Calculated properties

formula; symmetry; theory; enthalpy of formation [eV per atom]
Gd2Ru3Tl9; Cmcm; PBE+U; 0.2